At the MACE-MPA-0 (machine-learned potential) level, Al2InLuO6 [R3] shows a bulk modulus of 155 GPa.
According to DFT (PBEsol), As2Ga5PSb2 [R3m] has a bulk modulus of 62 GPa.
At the PET-MAD-S 1.6 (machine-learned potential) level, ordered Hf0.125Ti0.875Si [Pm] shows a bulk modulus of 138 GPa.
According to PET-OMat-S (machine-learned potential), GePtRuSi [P21] has a bulk modulus of 185 GPa.